DFT results

RS-DDH gives ordered Mg0.75Hg0.25O (No. 44) a computed smallest direct gap of 3.033 eV.

SG4 predicts that PdPt4Ag4 (No. 139) has a cell volume per atom of 15.5 A^3/atom.